DFT results

In5Ag4Au3 (Cm), biaxial ε∥ = -0.75%, (010) plane
functional: optB88-vdW
computed bandgap: 0.00 eV

RbAuO2 (Cmcm), +1.6% biaxial strain in the (001) plane
functional: PBEsol
largest Rb–ligand distance in the first coordination shell: 3.023 Å
εzz (z normal to the (001) plane): -0.398 %